Computed values

[r²SCAN] Pb2ZrTiO6 (R3m), Cl-on-O substitution (ClO), at the 9b lattice site, whose 1 titanium and 1 zirconium neighbours lie at a mean distance of 2.05 Å (remark: this charge state isn't settled): minimum Cl–Ti interatomic distance in charge state 0 = 2.31 Å, Δr(Cl) from the lattice site, q = 0 = 0.28 Å
[DD-RSH-CAM] rhombohedral BaTiO3 (R3m), interstitial Cl (remark: the guest may have taken a host atom's site; this charge state isn't settled): minimum Cl–Ti interatomic distance in charge state +1 = 2.38 Å, minimum Cl–Ti interatomic distance in charge state -1 = 2.39 Å